At the r²SCAN+rVV10 level, ordered CsW1.5Mo1.5Se3 in P-6, No. 174 shows a heat of formation of -0.75 eV per atom.

At the r²SCAN level, braggite PdPt3S4 shows a heat of formation of -0.50 eV per atom.

At the r²SCAN+U level, MgNiB8O14 in Amm2 shows a heat of formation of -2.58 eV per atom.

At the r²SCAN+rVV10 level, lead palladium oxide in Imma, No. 74 shows a heat of formation of -0.97 eV per atom.

According to r²SCAN, ScTaO4 in I41md has a heat of formation of -3.45 eV per atom.

At the r²SCAN+rVV10 level, Ti(SeO3)2 in P21/c, No. 14 shows a heat of formation of -1.66 eV per atom.

At the r²SCAN level, Sc2B2O in R-3m, No. 166 shows a heat of formation of -1.87 eV per atom.

At the r²SCAN+rVV10 level, Th3O4S in R-3m, No. 166 shows a heat of formation of -3.64 eV per atom.

At the r²SCAN+rVV10 level, potassium thioantimonite in P213, No. 198 shows a heat of formation of -1.17 eV per atom.

According to r²SCAN, Zr6AlO in R-3, No. 148 has a heat of formation of -0.83 eV per atom.

At the r²SCAN level, Ba3SnO in P63/mmc, No. 194 shows a heat of formation of -1.61 eV per atom.

At the r²SCAN level, ordered Ta0.5Nb0.5Mo in Fm-3m, No. 225 shows a heat of formation of -0.16 eV per atom.

At the r²SCAN+rVV10 level, Ba3PdO4 in Pnma, No. 62 shows a heat of formation of -2.34 eV per atom.

According to r²SCAN+rVV10, La3BiTe2 in P-3m1, No. 164 has a heat of formation of -1.67 eV per atom.

According to r²SCAN, ZrNb8 in I4/mmm, No. 139 has a heat of formation of 0.04 eV per atom.

At the r²SCAN+rVV10 level, LiHfZrIr2CuSn2 in R3m shows a heat of formation of -0.68 eV per atom.

According to r²SCAN, ordered Sn0.3Ge0.5Si0.2O2 in Cmm2, No. 35 has a heat of formation of -1.98 eV per atom.

At the r²SCAN+rVV10 level, Mg2Zn5Al2O14H14Br4Cl2F4 in P-1, No. 2 shows a heat of formation of -1.70 eV per atom.

According to r²SCAN, Cu3Au-type HfPt3 has a heat of formation of -1.15 eV per atom. In the lab, HfPt3 (P63/mmc) shows a formation enthalpy of -513 kJ/mol, or -1.33 eV/atom (298 K).

At the r²SCAN level, Ba2SnSbO6 in P4/mmm (no spin) shows a heat of formation of -2.31 eV per atom.

At the r²SCAN level, Cu2CoAlO4 in P-3m1, No. 164 shows a heat of formation of -1.71 eV per atom.

At the r²SCAN+U level, MgNi2O3 in Immm, No. 71 shows a heat of formation of -1.85 eV per atom.

At the HSE06+D3 level, CuNb2HSe2S2 in Pmma, No. 51 shows a heat of formation of -0.91 eV per atom.

At the r²SCAN level, TlInS2 in R-3m shows a heat of formation of -0.70 eV per atom.

At the r²SCAN+rVV10 level, Ca2ZnSb2O8 in C2/m shows a heat of formation of -2.24 eV per atom.

According to r²SCAN, LaIr2Au3 in P6/mmm, No. 191 has a heat of formation of -0.18 eV per atom.

At the r²SCAN+U level, Li4WO5 in I4 shows a heat of formation of -2.34 eV per atom.

According to r²SCAN, La7Y2BiP6S2 in R-3, No. 148 has a heat of formation of -1.91 eV per atom.

According to r²SCAN, Ag6GeSi2O9 in P212121, No. 19 has a heat of formation of -1.36 eV per atom.

According to r²SCAN, NaPd3B2 in P6/mmm, No. 191 has a heat of formation of -0.18 eV per atom.

At the r²SCAN level, Sr8Zr2Ta19Fe19Co2Sb21S8 in Imm2, No. 44 shows a heat of formation of -0.66 eV per atom.

At the HSE06 level, ZrSnTe3 in Fddd, No. 70 shows a heat of formation of -0.72 eV per atom.